crystal  space group  case  functional  ionisation energy [eV]
Mg2Cd3STe4  R3m  (11-20)-oriented surface, t_film = 8.9 Å  DFT (PBEsol)  5.5
Rb2MgHF3  -  (100) film, about 10 Å thick ({100} on the underlying tetragonal axes), with Cs for the outermost Rb  WC  4.0